Q: What does GGA-PBEsol give for FrLiHgS2 (I-4m2, no. 119)?
A: The extinction coefficient at 193 nm is 1.697.

Q: What does GGA-PBEsol give for Sr3ZnO4 (Amm2, no. 38)?
A: The extinction coefficient at 193 nm is 1.099.

Task: estimate the HSE06 hybrid DFT result for CaMoO4 (P4/nbm, no. 125) (remark: doubtful: two programs disagree under PBEsol).
Answer: extinction coefficient at 193 nm 1.266

Q: What does GGA-PBEsol give for Hf2ZrSiO8 (P-42m, no. 111) (remark: doubtful: two programs disagree under PBEsol)?
A: The extinction coefficient at 193 nm is 0.962.

Q: What does GGA-PBEsol give for Hg3Zn2S5 (I-4m2, no. 119)?
A: The extinction coefficient at 193 nm is 1.632.

Q: What does r2SCAN meta-GGA give for PtTl2F6 (P-3m1, no. 164) (uniaxial strain ∥ [1-100]: +3%) (remark: doubtful: two programs disagree under PBEsol)?
A: The extinction coefficient at 193 nm is 0.890.

Task: estimate the GGA-PBEsol result for pyrochlore Lu2Pt2O7 (remark: doubtful: two programs disagree under PBEsol).
Answer: extinction coefficient at 193 nm 1.236

Task: estimate the SG4 result for BeZn3Se2Te2 (Pmm2, no. 25).
Answer: extinction coefficient at 193 nm 2.512

Task: estimate the r2SCAN meta-GGA result for CsO2I (C2/c, no. 15).
Answer: extinction coefficient at 193 nm 0.475

Q: What does GGA-PBEsol give for Nb2O5 (Pnma, no. 62) (remark: doubtful)?
A: The extinction coefficient at 193 nm is 1.210.

Q: What does SOGGA give for Ti4Rh4Bi3As (P-43m, no. 215)?
A: The extinction coefficient at 193 nm is 1.840.

Q: What does GGA-PBEsol give for Ge2ZrSnO6 (P4/mmm, no. 123)?
A: The extinction coefficient at 193 nm is 1.741.

Task: estimate the GGA-PBEsol result for Ca2ScMoO6 (C2/m, no. 12) (remark: doubtful).
Answer: extinction coefficient at 193 nm 0.989

Task: estimate the r2SCAN meta-GGA result for BiAlCl6 (R-3, no. 148) (remark: doubtful: two programs disagree under PBEsol).
Answer: extinction coefficient at 193 nm 0.836

Task: estimate the GGA-PBEsol result for Sc6TeO12 (R-3, no. 148) (remark: doubtful: two programs disagree under PBEsol).
Answer: extinction coefficient at 193 nm 1.298

Q: What does GGA-PBEsol give for Cu2CdSiSe4 (I-42m)?
A: The extinction coefficient at 193 nm is 2.068.